Computed values

Calculations on dissolved Fe in CoSi2 (Fm-3m) (rich limits set by the pure elements or spontaneous vacancies, ignoring other compounds) with DFT-r2SCAN (remark: this method missed its lab check; this route is in doubt) yield an equilibrium activation energy of diffusion by Co vacancies, from its most stable site (Co-rich) of 5.62 eV and an equilibrium activation energy of diffusion by Co vacancies, from its most stable site (Si-rich) of 3.16 eV.